Compound & Symmetry & Case & Theory & Remark & Result \\
\hline
CaIrO3-type magnesium metagermanate & - & Ge vacancy & r2SCAN with HSE06 band edges & further charges may be stable & E(-3/-4) - E$_{VBM}$ 2.48 eV; E$_{CBM}$ - E(-3/-4) 2.25 eV \\
magnesium metaphosphate (MgP$_{2}$O$_{6}$) & C2/c, No. 15 & Cl incorporated on the O sublattice, site 8f at 0.03 0.38 0.4 & r2SCAN with HSE06 band edges & - & E(+1/-1) - E$_{VBM}$ 5.06 eV; E$_{CBM}$ - E(+1/-1) 2.68 eV \\
BaCuAl & P4/nmm & - & r2SCAN+rVV10 & - & formation energy per atom -0.18 eV/atom \\
vacancy-ordered double perovskite cesium chloroplatinate & - & (111) facet, outermost layer Cs, subsurface 3 Cl & r2SCAN+rVV10 & - & surface energy σ 0.18 J/m2 \\
Ga2 Se4 Te1 & I4/m, No. 87 & Br incorporated on the Se sublattice & DD-RSH-CAM & - & E(+1/-1) - E$_{VBM}$ 1.59 eV; E$_{CBM}$ - E(+1/-1) 0.70 eV \\
10H-SiC & P3m1 & C vacancy, site 1a at 0 0 0.48, in the growth that favours it most & r2SCAN with HSE06 band edges & - & formation energy E$_{f}$ of the defect with charge +2 for a Fermi level at the top of the valence band 0.50 eV; formation energy E$_{f}$ of the defect with charge +1 for a Fermi level at the top of the valence band 2.18 eV; formation energy E$_{f}$ of the defect with charge 0 for a Fermi level at the top of the valence band 4.20 eV; formation energy E$_{f}$ of the defect with charge -1 for a Fermi level at the top of the valence band 6.98 eV; formation energy E$_{f}$ of the defect with charge -2 for a Fermi level at the top of the valence band 9.85 eV \\
Sr3Al4O9 & P-1 & (001) surface, ending in Al over 3 O & r²SCAN & - & surface energy σ 1.15 J/m2 \\
chalcopyrite Ga$_{2}$AsP & - & As vacancy & r2SCAN with HSE06 band edges & further charges may be stable & photoluminescence linewidth at 300 K for recombination of a conduction-band electron with the defect in charge state +1 0.33 eV \\
Ge1 O3 Sn1 & R-3, No. 148 & - & r2SCAN+rVV10 & - & electron affinity of the monolayer 1.75 eV; layer thickness d (between outermost atomic centres) 4.41 Å; lattice strain on going from bulk to free-standing monolayer 0.0 %; repeat distance per layer in the bulk 6.95 Å; shortest interlayer contact 3.82 Å \\
SrAl2S4 & Fddd & N on S's site, site 32h at 0.01 0.35 0.5 & r2SCAN with HSE06 band edges & - & zero-phonon energy for electron capture at a centre of charge 0 3.35 eV; Franck-Condon shift d$_{FC}$ for capture of an electron by a center of charge 0 1.01 eV; ⟨ħω⟩ (e⁻ capture, initial q = 0) 41 meV; classical barrier for nonradiative electron capture in the 0 charge state 1.36 eV; peak emission energy E$_{em}$ for electron capture at charge 0 (if radiative) 2.34 eV; photoluminescence linewidth at 300 K for recombination of a conduction-band electron with the defect in charge state 0 0.59 eV \\
GaAl2As3 & Cc & interstitial H, in the growth that favours it most & r2SCAN with HSE06 band edges & - & formation energy E$_{f}$ of the defect with charge +1 for a Fermi level at the top of the valence band 1.25 eV; formation energy E$_{f}$ of the defect with charge 0 for a Fermi level at the top of the valence band 2.84 eV; formation energy E$_{f}$ of the defect with charge -1 for a Fermi level at the top of the valence band 3.08 eV \\
α-Ca(BH4)2 & Fddd & (001) surface, ending in 2 H over BH2, from the bulk band edges & r²SCAN & - & electron affinity χ 2.43 eV \\
Cu10 S13 Te4 & Cm, No. 8 & interstitial H atom & r2SCAN with HSE06 band edges & - & photoluminescence linewidth at 300 K for recombination of a valence-band hole with the defect in charge state 0 0.20 eV \\
In1 Yb1 Zn1 & P6$_{3}$/mmc, No. 194 & (11-24) facet, outermost layer In1 Yb1 Zn1, subsurface In1 Yb1 Zn1 & r²SCAN & - & scalar surface stress ½ Tr f (positive if tensile) 0.2 N/m \\
Cu2 Ga1 In1 S4 & I-4, No. 82 & - & r²SCAN & - & E$_{hull}$ 4 meV/atom; cohesive energy E$_{c}$ 3.78 eV/atom; mass per unit volume 4.59 g cm⁻³ \\
V5 W3 & Cmmm, No. 65 & (110) facet, outermost layer 2 V, subsurface VW and, on the other side, outermost layer VW, subsurface VW and VW & r²SCAN & - & mean surface excess energy per unit area 3.28 J/m2; average isotropic surface stress (positive = tensile) 2.0 N/m \\